ordered LiBa₀.₅Sr₀.₅F₃ (Fm3̄m) by r2SCAN, of the electrons alone, at long wavelengths → refraction index 1.556, linear birefringence 0.000
Si4O5(PO4)2 (P-1) by r2SCAN, of the electrons alone, at long wavelengths → refraction index 1.502, linear birefringence 0.036
KSc₂AsS₂ (P3̄m1) by r2SCAN, of the electrons alone, at long wavelengths → refraction index 2.847, linear birefringence 0.787
SbSeI (Pnma) by r2SCAN, of the electrons alone, at long wavelengths → refraction index 3.128
BaH₂TeO₂F₄ (Pmn2₁) by r2SCAN, of the electrons alone → refraction index 1.636, linear birefringence 0.065
tellurium dioxide (P2₁/c) by PBEsol, of the electrons alone → refraction index 2.348, linear birefringence 0.331; vs measured: TeO2 (phase not stated): refractive index = 2.26 (single crystal, at 630 nm, anomalous Bragg diffraction geometry); TeO2 (tellurite, Pbca): size of the birefringence = 0.35 (single crystal, at 671 nm)
SrPbTi₂O₆ (Pmc2₁) by r2SCAN, of the electrons alone, at long wavelengths → refraction index 2.435, linear birefringence 0.101; vs measured: Pb0.5Sr0.5TiO3 (alloy): refractive index = 2.27 (film, at 532 nm)
LaCuZnAsP (P3m1) by r2SCAN, of the electrons alone, at long wavelengths → refraction index 4.010, linear birefringence 0.144
Sr₂(CO₃)F₂ (Cm) by r2SCAN, of the electrons alone, at long wavelengths → refraction index 1.554, linear birefringence 0.090
MgVO(PO₄)F₂ (Aea2) by r2SCAN, of the electrons alone, at long wavelengths → refraction index 1.800, linear birefringence 0.232
BaTiGe₃O₉ (P6̄c2) by r2SCAN, of the electrons alone, at long wavelengths → refraction index 1.849, linear birefringence 0.073; vs measured: BaTiGe3O9 (hexagonal, benitoite-like superstructure): refractive index = 1.886 (single crystal, at 589 nm, along c, 298 K, quenched)
tantalum pentoxide (I4₁/amd) by r2SCAN, of the electrons alone, at long wavelengths → refraction index 2.208, linear birefringence 0.153; vs measured: Ta2O5 (phase not stated): refractive index = 2.28 (at 400 nm)
Y₃GaS₆ (Cmc2₁) by r2SCAN, of the electrons alone, at long wavelengths → refraction index 2.439, linear birefringence 0.061
Pb₂CdO₂Cl₂ (C2/m) by r2SCAN, of the electrons alone, at long wavelengths → refraction index 2.124, linear birefringence 0.101
lanthanum oxytelluride (I4/mmm) by r2SCAN, of the electrons alone, at long wavelengths → refraction index 2.485, linear birefringence 0.187
CaPb₂TeO₆ (R3̄) by r2SCAN, of the electrons alone, at long wavelengths → refraction index 2.200, linear birefringence 0.056
TlPbSCl (Cmc2₁) by r2SCAN, of the electrons alone, at long wavelengths → refraction index 2.699, linear birefringence 0.209
cesium tetrafluorobromate (Immm) by r2SCAN, of the electrons alone, at long wavelengths → refraction index 1.564, linear birefringence 0.221
Cs₂LiTlF₆ (Fm3̄m) by PBEsol, of the electrons alone, at long wavelengths → refraction index 1.633, linear birefringence 0.000
Na2PdCl4 (P4/mmm) by r2SCAN, of the electrons alone, at long wavelengths → refraction index 1.714, linear birefringence 0.180
Rb₂SrHfO₄ (I4̄) by r2SCAN, of the electrons alone, at long wavelengths → refraction index 1.668, linear birefringence 0.022
BiRhTe (P2₁3) by r2SCAN, of the electrons alone, at long wavelengths → refraction index 5.721, linear birefringence 0.000
ordered Ba₀.₅Ca₀.₅TiO₃ (R3) by r2SCAN, of the electrons alone, at long wavelengths → refraction index 2.313, linear birefringence 0.089
Sr₂WO₅ (Pna2₁) by r2SCAN, of the electrons alone, at long wavelengths → refraction index 2.013, linear birefringence 0.073